First-principles data

amorphous (SiO<sub>2</sub>)<sub>0.969</sub>(La<sub>2</sub>O<sub>3</sub>)<sub>0.031</sub> | DFT-r2SCAN (remark: a learned potential made the glass) | calculated band gap including tail states 4.95 eV
amorphous Si54Ca20Mg16B10 oxynitride with 28% N | r2SCAN with HSE06's shift (remark: a learned potential made the glass) | calculated Tauc bandgap E<sub>g</sub> 5.52 eV | refractive index n at λ = 633 nm 1.727
amorphous Ge30Te49Se21 | r2SCAN+rVV10 (remark: a learned potential made the glass) | volumetric mass density 5.097 g/cm^3 | modulus of elasticity in tension 20.8 GPa | mean coordination 2.66 | mean nearest-neighbour bond distance 2.581 Å | per-atom formation energy -0.0214 eV per atom
amorphous (In<sub>2</sub>O<sub>3</sub>)<sub>0.307</sub>(HfO<sub>2</sub>)<sub>0.353</sub>(SnO<sub>2</sub>)<sub>0.248</sub>(WO<sub>3</sub>)<sub>0.092</sub> | r2SCAN with HSE06's shift (remark: a learned potential made the glass) | calculated Tauc bandgap E<sub>g</sub> 3.37 eV | refractive index n at λ = 633 nm 2.083
amorphous Al<sub>0.51</sub>Mg<sub>0.29</sub>Y<sub>0.2</sub>O<sub>0.94</sub>N<sub>0.28</sub> | DFT-r2SCAN (remark: a learned potential made the glass) | static dielectric constant 10.5
amorphous Al64Hf29Zr7 oxide | r2SCAN with HSE06's shift (remark: a learned potential made the glass) | calculated Tauc bandgap E<sub>g</sub> 5.69 eV | refractive index n at λ = 633 nm 1.860
amorphous (Al<sub>2</sub>O<sub>3</sub>)<sub>0.482</sub>(Y<sub>2</sub>O<sub>3</sub>)<sub>0.272</sub>(SiO<sub>2</sub>)<sub>0.246</sub> | a learned potential | volumetric mass density 3.645 g/cm^3 | atomic number density 78.95 atoms/nm³ | ⟨CN_cation⟩ 5.009
amorphous Si<sub>0.4</sub>Al<sub>0.31</sub>Hf<sub>0.29</sub>O<sub>0.94</sub>N<sub>0.6</sub> | r2SCAN+rVV10 (remark: a learned potential made the glass) | volumetric mass density 5.287 g/cm^3 | modulus of elasticity in tension 163 GPa | ⟨CN_cation⟩ 4.70 | mean nearest-neighbour bond distance 1.898 Å | per-atom formation energy -2.45 eV per atom
amorphous (SiO<sub>2</sub>)<sub>0.8</sub>(ZnO)<sub>0.2</sub> | r2SCAN with HSE06's shift (remark: a learned potential made the glass) | calculated Tauc bandgap E<sub>g</sub> 5.21 eV | refractive index n at λ = 633 nm 1.511
amorphous (SiO<sub>2</sub>)<sub>0.796</sub>(B<sub>2</sub>O<sub>3</sub>)<sub>0.072</sub>(BaO)<sub>0.099</sub>(Y<sub>2</sub>O<sub>3</sub>)<sub>0.033</sub> | r2SCAN with HSE06's shift (remark: a learned potential made the glass) | calculated Tauc bandgap E<sub>g</sub> 6.68 eV | refractive index n at λ = 633 nm 1.544
amorphous (Al<sub>2</sub>O<sub>3</sub>)<sub>0.6</sub>(SrO)<sub>0.4</sub> | r2SCAN with HSE06's shift (remark: a learned potential made the glass) | calculated Tauc bandgap E<sub>g</sub> 5.34 eV | refractive index n at λ = 633 nm 1.668
amorphous Ge<sub>14</sub>Sb<sub>25</sub>Te<sub>12.8</sub>Se<sub>48.2</sub> (at.%) | r2SCAN+D3 (remark: a learned potential made the glass) | ΔE<sub>form</sub> -0.147 eV per atom
amorphous Hf65Ta22Zr13 oxide | r2SCAN+rVV10 (remark: a learned potential made the glass) | volumetric mass density 8.608 g/cm^3 | modulus of elasticity in tension 140 GPa | ⟨CN_cation⟩ 6.33 | mean nearest-neighbour bond distance 2.083 Å | per-atom formation energy -3.55 eV per atom
amorphous Te<sub>90</sub>Ga<sub>10</sub> | r2SCAN+rVV10 (remark: a learned potential made the glass) | volumetric mass density 5.647 g/cm^3 | modulus of elasticity in tension 20.9 GPa | mean coordination 2.56 | mean nearest-neighbour bond distance 2.799 Å | per-atom formation energy 0.0168 eV per atom
amorphous (In<sub>2</sub>O<sub>3</sub>)<sub>0.5</sub>(Al<sub>2</sub>O<sub>3</sub>)<sub>0.283</sub>(Ga<sub>2</sub>O<sub>3</sub>)<sub>0.104</sub>(SiO<sub>2</sub>)<sub>0.113</sub> | DFT-r2SCAN (remark: a learned potential made the glass) | static dielectric constant 13.3
amorphous (SiO<sub>2</sub>)<sub>0.442</sub>(GeO<sub>2</sub>)<sub>0.395</sub>(Al<sub>2</sub>O<sub>3</sub>)<sub>0.163</sub> | r2SCAN with HSE06's shift (remark: a learned potential made the glass) | calculated Tauc bandgap E<sub>g</sub> 5.20 eV | refractive index n at λ = 633 nm 1.536